DFT results

According to transition-state theory on r2SCAN+rVV10, the reaction Si2H6(g) + H* → Si2H5* + H2(g) (exchange with a surface group; the molecule's Si atom gives one of its own H atoms to the leaving group, and takes the surface's) at a surface Si atom at a step's edge on H-covered Si(001)-2×1 with unrebonded SB steps (4.73 nm² cell) (remark: not checked against measurements) has a base-10 logarithm of the per-site rate (s⁻¹, per free site) of barrier crossing from the gas at 1 Torr and 400 °C of -9.8, a base-10 logarithm of the per-site rate (s⁻¹, per free site) of barrier crossing from the gas at 1 Torr and 600 °C of -6.5, a base-10 logarithm of the per-site rate (s⁻¹, per free site) of barrier crossing from the gas at 1 Torr and 800 °C of -4.5, a base-10 logarithm of the per-site rate (s⁻¹, per free site) of barrier crossing from the gas at 1 Torr and 1000 °C of -3.0, a common logarithm of the rate constant in s⁻¹ for the adsorbed reactant to cross the barrier at 400 °C of -1.6 and a common logarithm of the rate constant in s⁻¹ for the adsorbed reactant to cross the barrier at 600 °C of 1.9.
According to transition-state theory on r2SCAN+rVV10, the reaction O-Si(nPr)Cl2* + H → O-SiCl2* + C3H8 (ligand's removal by a hydrogen atom; following O-H* + Si(nPr)Cl3 → O-Si(nPr)Cl2* + HCl; the grafted Si is bonded to one O of the surface) on silanol-terminated SiO$_2$(101) in the α-cristobalite structure, α$_{OH}$ = 4.9 OH/nm² (single silanols only) (1.63 nm² cell) (remark: not checked against measurements) has a base-10 logarithm of the per-site rate (s⁻¹, per free site) of barrier crossing from the gas at 1 Torr and 100 °C of -8.5, a base-10 logarithm of the per-site rate (s⁻¹, per free site) of barrier crossing from the gas at 1 Torr and 200 °C of -5.5, a base-10 logarithm of the per-site rate (s⁻¹, per free site) of barrier crossing from the gas at 1 Torr and 300 °C of -3.6 and a base-10 logarithm of the per-site rate (s⁻¹, per free site) of barrier crossing from the gas at 1 Torr and 400 °C of -2.3.